Simulation summary

At the r2SCAN level, Sc₂GaB₂ (P6̄m2) shows a density of 4.29 g/cm³, an energy above competing phases of 117 meV/atom, a cohesive energy of 5.35 eV/atom and a states at Fermi level of 0.61 per eV per atom.

According to r²SCAN+U, HfTi₃O₅ (Cm) has a density of 6.26 g/cm³, an energy above competing phases of 112 meV/atom and a states at Fermi level of 0.09 per eV per atom.

At the r²SCAN+U+rVV10 level, CrRuSbO₇ (P1̄) shows a computed band gap of 0.0 eV.

At the r²SCAN+rVV10 level, Fe₂SeS₂ (R3̄m) shows a volume of 18 Å³/atom.

At the r²SCAN+U level, Co(IO₃)₄ (P2₁) shows a shear modulus of 16 GPa and a Young's modulus of 40 GPa.

According to r²SCAN+U, Ni₂InAlO₅ (Pmma) has a volume of 11 Å³/atom.

At the PBEsol+DMFT at 600 K with a fixed double counting, paramagnetic level, Hf₂TcPd (Fm3̄m) shows a paramagnet's gap by DMFT of 0.0 eV, a mass enhancement by DMFT of 1.04, an electronic heat capacity coefficient γ by DMFT, per formula unit of 6.8 mJ/(mol K²), a largest instantaneous local moment along one axis by DMFT of 1.62 μB and a paramagnet's largest lasting local moment along one axis by DMFT of 0.08 μB.

According to r2SCAN, Bi₂O₃ (C2/c) has a magnetic moment of 0.0 μB/atom.

According to r²SCAN+rVV10, In₂SnO₅ (Pnma) has a density of 7.13 g/cm³, an energy above competing phases of 74 meV/atom and a cohesive energy of 4.73 eV/atom.

According to r2SCAN, BaWF₈ (P4/nmm) has a magnetic moment of 0.0 μB/atom.

At the r²SCAN+rVV10 level, Sr₂ZrSe₄ (P2₁/c) shows a density of 5.04 g/cm³, an energy above competing phases of 46 meV/atom and a cohesive energy of 4.95 eV/atom.

According to r2SCAN, YRhWO6 (P21/c) has a density of 7.36 g/cm³, an energy above competing phases of 74 meV/atom and a cohesive energy of 6.20 eV/atom.

According to r2SCAN, TiTaCr (Imma) has a formation energy of 0.1 eV/atom.

According to r²SCAN+U, LaMnF6 (P21/c) has a computed band gap of 2.1 eV.

At the HSE06 level, La₂AgO₄ (I4/mmm) shows a formation energy of -2.5 eV/atom.

According to r2SCAN, Sn3Ge (P-4m2) has a shear modulus of 29.2 GPa and a Young's modulus of 73 GPa.

At the r2SCAN level, AuGeNbO₅ (Pbca) shows a magnetic moment of 0.0 μB/atom.

At the r2SCAN level, ScNi3B (Pm-3m) shows a magnetic moment of 0.0 μB/atom.

According to r2SCAN, NaLa₂Ta₃O₁₁ (Pn3̄) has a bulk modulus of 116 GPa.

At the r2SCAN level, ZrCo₃Ge₃ (I4/mmm) (remark: the magnetic order is undecided) shows a magnetic moment of 0.1 μB/atom.

At the r2SCAN level, Ba₂Ge₂Bi (P6₃/mmc) shows a magnetic moment of 0.0 μB/atom.

According to HSEsol, ZnSb₂Te₄ (Fd3̄m) has a formation energy of -0.1 eV/atom.

According to r2SCAN, LaNiGe₃ (I4mm) has a formation energy of -0.6 eV/atom.

At the r²SCAN+U+rVV10 level, FeOCl (Pca2₁) shows a magnetic moment of 0.0 μB/atom.

At the r²SCAN+rVV10 level, RhVS₄ (P1) (remark: the magnetic order is undecided) shows a magnetic moment of 0.2 μB/atom.

According to r2SCAN, Sr₃BiMn₂Ti₂O₁₂ (Cc) has a formation energy of -2.8 eV/atom.

At the r²SCAN+rVV10 level, HfNb₂O₇ (Pnma) shows a computed band gap of 3.1 eV.

According to r²SCAN+rVV10, Te₂Se (P6₃mc) has a bulk modulus of 28 GPa.

According to r2SCAN, YbVO₂ (Fd3̄m) has a formation energy of -2.7 eV/atom.

At the r²SCAN+rVV10 level, As₂TeS₂ (P1̄) shows a volume of 27 Å³/atom.

According to r2SCAN, SrAlO₂F (Pnma) has a formation energy of -3.6 eV/atom.

According to r²SCAN+rVV10, Cs₃In₅Ga₄ (I4̄m2) has a formation energy of -0.3 eV/atom.